Simulation summary

Al₂La₂Si₃ [C2/m] by DFT (r2SCAN) → heat of formation -0.57 eV/atom
AsIZn₂ [I-42d] by AMSET without the carriers' screening of phonons (r2SCAN's bands fitted to HSE06's, with spin-orbit coupling) → ratio of POP to total scattering rate for holes in the pristine crystal at T = 900 K 92 %, AMSET peak σS² along the most favorable axis divided by σS² along the least favorable axis at equal p-type doping and 900 K 1.1, peak thermoelectric power factor (PF) for holes along the most favorable axis calculated with AMSET at 900 K 8.9 μW/(cm K²), p-type conductivity at p = 10¹⁹ cm⁻³ and 900 K (AMSET) 6 S/cm, AMSET carrier mobility at a p-type doping level of 10¹⁹ cm⁻³ and T = 900 K 4 cm² V⁻¹ s⁻¹
GeO₈Ti₃(201) surface [P2/m] by DFT (r2SCAN) → ionization energy 7.82 eV
hexagonal GaO₃Y [P6₃cm] by harmonic phonons in HSE06 (as a correction to r2SCAN's) → average phonon frequency (HSE06) 349.9 cm⁻¹, zero-point vibrational energy calculated with HSE06 65.1 meV per atom, minimum phonon frequency over cell-doubling q-points from HSE06 (negative values denote imaginary frequencies) 61 cm⁻¹, maximum phonon frequency (HSE06) 733 cm⁻¹
Ag2HgGeTe4 [I-4] by Boltzmann equation in the hybrid HSE06 → relative coherence contribution to the lattice thermal conductivity at 300 K (HSE06) 10.44 %, ratio of maximum to minimum directional lattice thermal conductivity at 300 K from the Boltzmann transport equation with HSE06 1.04, HSE06-BTE phonon thermal conductivity at 300 K, minimised over all directions 0.77 W/(m·K), mean phonon Γ/ω (HSE06, 300 K) 5.8 %, average lattice thermal conductivity at 300 K from the Boltzmann transport equation (HSE06) 0.79 W/(m·K)
MnSc₄Se₇ [Cm] by DFT (r2SCAN) → ρ 4.95 g/cm^3, formation energy ΔEcp relative to the most competing phases 89 meV per atom, atomisation energy per atom 4.80 eV/atom
Ge₄O₉Sr [P321] by hybrid DFT (HSE06) → calculated minimum direct band gap 5.21 eV
La₂O₅Sr₂ [Cmcm] by r2SCAN+rVV10 → net spin moment 0.00 μB/atom
spinel Dy₂MgS₄ by hybrid DFT (HSE06) (remark: 4f levels left out) → calculated energy band gap 2.70 eV [observed: Dy2MgS4 (monoclinic): band gap = 2.38 eV (single crystal)]
chalcopyrite As₂SiZn [I-42d], temperature: 300, grain: 20, mass of: Zn, mass: 24.3 by Boltzmann equation in r2SCAN+rVV10, with Zn's mass set to 24.3 → orientationally averaged lattice thermal conductivity κ_lat with boundary scattering in 20 nm grains and the mass of one element changed (r²SCAN-BTE, T = 300 K) 5.49 W/(m·K)
SbTe2 [P-3m1], element: Sb by r2SCAN, calibrated → ¹²¹Sb Mössbauer isomer shift -4.62 mm/s
CaHf4N6 [Cmcm] by hybrid DFT (HSE06) → calculated minimum direct band gap 1.60 eV, calculated band gap with SOC 1.60 eV, ρ 9.99 g/cm^3, formation energy ΔEcp relative to the most competing phases -3 meV per atom
HfO₄W [I4₁/amd] by Boltzmann equation in r2SCAN+U → coherence fraction κC/κL at 300 K (r2SCAN+U, BTE) 7.11 %, mean fractional linewidth ⟨Γ/ω⟩ at T = 300 K from the r2SCAN+U phonon Boltzmann equation 2.22 %
B₂Fe₃ [Cmmm] by phonons alone in PBEsol, with the spins held in order, at 300 K → electron mean free path due to electron-phonon scattering at 300 K 7.6 nm, phonon-limited electrical resistivity at 300 K 17.08 μΩ-cm
GeO₅Sc₂ [C2/c] by hybrid DFT (HSE06) → calculated minimum direct band gap 6.16 eV
A15 Nb₃Te(210) surface by DFT (r2SCAN) → work function 3.94 eV
K2NiF4-type AlCaNdO₄ [I4mm] by r2SCAN+rVV10 (remark: 4f moments left out) → net spin moment 0.00 μB/atom
BiGeTe3 [P-31m], (0001) surface by r2SCAN+rVV10 → ionization energy 5.25 eV
sillenite Bi₁₂GeO₂₀ by DFT (r2SCAN) (remark: without LO-TO splitting) → highest-frequency Γ mode without LO–TO splitting 709 cm⁻¹
1T-Se₂Zr [P-3m1] by optB86b-vdW → ρ 5.49 g/cm^3, formation energy ΔEcp relative to the most competing phases -89 meV per atom [observed: density = 5.47 g/cm³]
Ca6Al7O16 [I-43d] by DFT (r2SCAN) (remark: without scattering by electrons; metallic, and in good metals electrons carry most of the heat; the lattice part leaves out scattering by electrons, so may be too high) → κph,a (300 K, r2SCAN BTE) 4.48 W/(m·K), lattice thermal cond. κ_latt ∥ b (T = 300 K, r2SCAN, Boltzmann eq.) 4.48 W/(m·K), c-axis phonon thermal conductivity κph at T = 300 K (Boltzmann transport equation, r²SCAN meta-GGA) 4.48 W/(m·K), isotopically pure average lattice thermal conductivity at 300 K (r2SCAN, BTE) 4.48 W/(m·K), highest principal lattice thermal conductivity (LTC) at 300 K from an r2SCAN phonon BTE calculation 4.48 W/(m·K)
Pt₂Sc₃ [I4/mmm] by r2SCAN+rVV10 → spin polarization P of the electric current (P < 0 for minority spin) 0.00 %, RMS Fermi velocity vF,rms 5.86 10⁵ m/s, lowest plasma frequency ωp along any direction 3.86 eV, ρ0λ 12.0 10⁻¹⁶ Ω m², product of bulk resistivity and mean free path along the most favourable axis 10.2 10⁻¹⁶ Ω m², (ρλ)_max (worst axis) 18.2 10⁻¹⁶ Ω m²
CaIn₂O₄ [Fd-3m] by DFT (r2SCAN) → κph,a (300 K, r2SCAN BTE) 14.68 W/(m·K), lattice thermal cond. κ_latt ∥ b (T = 300 K, r2SCAN, Boltzmann eq.) 14.68 W/(m·K), c-axis phonon thermal conductivity κph at T = 300 K (Boltzmann transport equation, r²SCAN meta-GGA) 14.68 W/(m·K), mean free path above which phonons carry half of the heat at 300 K (Boltzmann transport, r²SCAN) 145.2 nm, isotopically pure average lattice thermal conductivity at 300 K (r2SCAN, BTE) 14.71 W/(m·K), r2SCAN BTE 4ph share of heat-carrying phonon scattering at T = 300 K 3.6 %
Fe5Co [Cmmm], (041) surface by DFT (r2SCAN) → surface energy γ 2.78 J m-2